Calculated properties

We ran transition-state theory on r2SCAN+rVV10 (no better than guessing on published processes) on the initial uptake of MoO2Cl2 after the inhibitor benzenethiol (100 Pa; a full layer wherever it stays) on bare Mo(110) versus amorphous Si3N4 with 4.3 NH2 and 4.3 NH per nm² (precursor at 10 Pa) (remark: this method missed its lab check on sticking probabilities; first steps on ideal surfaces, not a film's selectivity; one patch of a glass that a learned potential made; the slab has a lower form; this approach missed its lab check on selectivity; uptake on Mo(110) may be too high) and found that its log10 of the Mo(110)/Si$_{3}$N$_{4}$ uptake rate ratio at 550 °C is 9.2.